{"formula": "La2Ir4Sn3Ge", "sg": "P-4m2", "xc": "optB88-vdW", "density of states within about 0.4 eV of the Fermi level [states/eV per atom]": 0.571}
{"formula": "Hf-Mo-Al compound Hf6MoAl", "sg": "I4/mmm, tetragonal", "xc": "MACE-MPA-0 (machine-learned potential)", "lowest optical phonon at the zone centre (negative if imaginary) [cm⁻¹]": 66.64}
{"formula": "LiSrHTa2O7", "sg": "Ama2, orthorhombic", "xc": "HISS", "calculated widest gap near the Fermi level [eV]": 4.669, "calculated gap between filled and empty levels [eV]": 4.669}
{"formula": "CuSr2O2ClBr", "sg": "I4mm, tetragonal", "case": "(100) slab, film 5.9 angstroms in thickness", "xc": "PBEsol", "surface energy [J/m2]": 0.95}
{"formula": "MoIr7", "sg": "Fm-3m", "case": "Pd substituting for Ir (next to 12 Ir), 1 in 28", "xc": "PBEsol", "lattice constant a [Å]": 7.679, "mean distance from the doped site to its 12 nearest neighbours [Å]": 2.737, "change in volume per atom [%]": 0.096}
{"formula": "V-Pt-Pd compound VPt2Pd6", "sg": "Fmmm, orthorhombic", "case": "neutral Pd monovacancy (v_Pd) (next to 8 Pd, 2 Pt and 2 V), vs. pure elements, 27 atoms/cell", "xc": "PBEsol", "defect formation energy [eV]": 1.47}
{"formula": "HfAs", "sg": "R3m", "case": "neutral Hf interstitial, 28-atom cell, Hf-rich", "xc": "PBEsol", "defect formation energy [eV]": 3.92}
{"formula": "Pt-Ag compound Pt3Ag2", "sg": "P-3m1, trigonal", "case": "(0001) slab, film 11.8 angstroms in thickness", "xc": "PBEsol", "density of states within about 0.2 eV of the Fermi level [states/eV per atom]": 0.658}
{"formula": "Zr3Pd5", "sg": "P4/mmm", "case": "(110) surface, 12.2 Å film", "xc": "PBEsol", "surface energy [J/m2]": 1.62}
{"formula": "Ni-Cu compound Ni2Cu7", "sg": "P-31m, trigonal", "case": "(10-10) slab, film 15.0 angstroms in thickness", "xc": "r2SCAN+rVV10", "work function [eV]": 4.44}
{"formula": "Co5BSi2", "sg": "I4/mcm", "case": "(101) surface, 3.8 Å film", "xc": "SevenNet-l3i5 (machine-learned potential)", "surface energy [J/m2]": 1.97}
{"formula": "WC-type niobium mononitride", "case": "Ge substitutional on Nb (Ge_Nb), 1/18 substitution", "xc": "r²SCAN", "lattice constant a [Å]": 2.950, "lattice constant c [Å]": 2.888, "mean distance from the doped site to its 6 nearest neighbours [Å]": 2.356, "change in volume per atom [%]": 0.195}
{"formula": "γ-Ta2Ba4O9", "sg": "P63/m, hexagonal", "case": "Mn substitutional on Ta (Mn_Ta), 1/4 substitution", "xc": "GW (G0W0@r2SCAN)", "remark": "doubtful", "calculated widest gap near the Fermi level [eV]": 1.753}
{"formula": "TiPtSi2", "sg": "Pmn21", "case": "(010) surface, 11.1 Å film", "xc": "r2SCAN+SOC", "work function [eV]": 3.97}
{"formula": "Ba2GeO2S2", "sg": "P21/m, monoclinic", "case": "(010) slab, film 12.2 angstroms in thickness", "xc": "HSE06", "electron affinity [eV]": 1.94}
{"formula": "MgAu5Ag2", "sg": "C2/m", "case": "neutral Mg vacancy, 32-atom cell", "xc": "r²SCAN", "density of states within about 0.4 eV of the Fermi level [states/eV per atom]": 0.283}
{"formula": "Sc-Co-In compound Sc3CoIn", "sg": "P63/mmc, hexagonal", "xc": "r²SCAN", "volume [Å³/atom]": 20.9}
{"formula": "TlK2AsCl6", "sg": "R3, rhombohedral", "case": "neutral Tl self-interstitial (Tl_i), vs. pure elements, 30 atoms/cell", "xc": "PBEsol", "defect formation energy [eV]": 1.32}
{"formula": "Ta-Mo compound Ta3Mo", "sg": "Imma, orthorhombic", "case": "(001) slab, film 9.2 angstroms in thickness", "xc": "PBEsol", "surface energy [J/m2]": 2.69}
{"formula": "hafnium indium nitride (Hf6InN)", "sg": "R-3, rhombohedral", "case": "(11-20) slab, film 8.4 angstroms in thickness", "xc": "optB88-vdW", "work function [eV]": 3.78}
{"formula": "yttrium palladium phosphide (YPd4P2)", "sg": "P42/mnm, tetragonal", "case": "neutral Pd monovacancy (V_Pd), vs. pure elements, 28 atoms/cell", "xc": "PET-OMat-S (machine-learned potential)", "defect formation energy [eV]": 1.00}
{"formula": "zirconium titanium selenide (ZrTiSe4)", "case": "sheet", "xc": "HSEsol", "ionization energy [eV]": 5.83}
{"formula": "PdNi4", "sg": "I4/mmm", "case": "(101) surface, 10.1 Å film", "xc": "PBEsol", "net moment [μB/atom]": 0.61}
{"formula": "Ir-Rh compound Ir5Rh4", "sg": "Immm, orthorhombic", "xc": "MACE-MPA-0 (machine-learned potential)", "shear modulus (Hill average) [GPa]": 192.6, "Young's modulus (Hill average) [GPa]": 492.9, "Poisson's ratio (Hill average)": 0.280, "longitudinal speed of sound in a polycrystal [km/s]": 5.952, "transverse speed of sound in a polycrystal [km/s]": 3.292, "elastic Debye temperature [K]": 450.4}